First-principles data

* scandium chromium vanadium oxide (Sc2CrVO6) (R3, #146), at T = 300 K: r2SCAN+U frequency below which heat is carried in 100 nm grains (50%) 129 cm-1, frequency below which heat is carried in 100 nm grains (90%) 283 cm-1
* NaMgAs (P4/nmm): r2SCAN with spin–orbit coupling undoped Seebeck coefficient (a, 900 K) -569 μV/K, undoped Seebeck coefficient (c, 900 K) -832 μV/K
* calcium niobium oxide (CaNb2O6) (C2/m, #12), n-type carriers: r2SCAN with spin–orbit coupling Seebeck coefficient at 600 K (doping 1e+18 per cm³) -677 μV/K, Seebeck coefficient at 600 K (doping 1e+19 per cm³) -479 μV/K, Seebeck coefficient at 600 K (doping 1e+20 per cm³) -286 μV/K, Seebeck coefficient at 600 K (doping 1e+21 per cm³) -132 μV/K
* AgNb3O8 (Ibam): r2SCAN with spin–orbit coupling undoped conductivity over relaxation time (900 K) 0.00012 ×10¹⁸ per Ω m s
* indium aluminum phosphide (In2AlP3) (I-4m2, #119): hybrid DFT (HSE06) electronic permittivity 8.39, refractive index 2.90, birefringence 0.011, reflectance below the gap 0.237, electronic polarisability 24.3 Å³ per formula unit
* Ge3 Se1 Te2 (P3m1, #156), at T = 300 K: r2SCAN+rVV10 frequency below which heat is carried in 100 nm grains (50%) 56 cm-1, frequency below which heat is carried in 100 nm grains (90%) 130 cm-1
* rocksalt SrSe: r2SCAN+rVV10 and r2SCAN electron Frohlich coupling 1.71, electron polaron binding 45 meV, electron polaron mass 0.56 m_e, hole Frohlich coupling 2.16, hole polaron binding 57 meV, hole polaron mass 1.2 m_e
* pre-perovskite PbTiO3 (I4/m), at 300 K: DFT (r2SCAN) frequency below which heat is carried (50%) 49 cm-1, frequency below which heat is carried (90%) 417 cm-1
* Cu2 S1 Se2 Zr1 (C2/m, #12), n-type carriers: r2SCAN with spin–orbit coupling (remark: The undoped crystal's own electrons and holes change the coefficient by 10 μV/K or more up to 10¹⁸ per cm³ at 600 K and up to 10¹⁹ at 900 K, and the second set's often at heavier doping and lower temperature too. Those values hang on the gap, and on giving electrons and holes the same relaxation time. r2SCAN usually makes a gap too narrow. HSE06 gives these bands a gap of 1.15 eV) Seebeck coefficient at 600 K (doping 1e+18 per cm³) -543 μV/K, Seebeck coefficient at 600 K (doping 1e+19 per cm³) -412 μV/K, Seebeck coefficient at 600 K (doping 1e+20 per cm³) -221 μV/K, Seebeck coefficient at 600 K (doping 1e+21 per cm³) -44 μV/K
* Ni3 P2 Se8 (P-3m1, #164), at T = 600 K: r2SCAN+rVV10 frequency below which heat is carried in 100 nm grains (50%) 30 cm-1, frequency below which heat is carried in 100 nm grains (90%) 116 cm-1
* potassium gold selenide (KAuSe2) (P4/mbm, #127), n-type carriers: HSE06 with spin–orbit coupling highest power factor over relaxation time (300 K) 41 ×10¹⁰ W/(m K² s), highest power factor over relaxation time (600 K) 91 ×10¹⁰ W/(m K² s), highest power factor over relaxation time (900 K) 120 ×10¹⁰ W/(m K² s)
* BaZnOSe (Cmcm), electrons: HSE06 with spin–orbit coupling Seebeck coefficient at 300 K (doping 1e+18 per cm³) -378 μV/K, Seebeck coefficient at 300 K (doping 1e+19 per cm³) -203 μV/K, Seebeck coefficient at 300 K (doping 1e+20 per cm³) -76 μV/K
* LaInF6 (Fm-3m): DFT (r2SCAN) (remark: has imaginary modes) electronic permittivity 1.96, ionic permittivity 4.06, refractive index 1.40, birefringence 0.000, reflectance below the gap 0.028, electronic polarisability 9.90 Å³ per formula unit
* niobium selenide (Nb2Se9) (C2/c, #15): r2SCAN and r2SCAN+rVV10 static permittivity 12.4
* Fe1 In2 O8 Te1 (Cmmm, #65), at T = 600 K: r2SCAN+U frequency below which heat is carried (50%) 91 cm-1, frequency below which heat is carried (90%) 241 cm-1
* Y2WO6 (P212121), at 600 K: DFT (r2SCAN) lattice thermal conductivity (a) 2.1 W/(m K), lattice thermal conductivity (b) 2.0 W/(m K), lattice thermal conductivity (c) 2.0 W/(m K)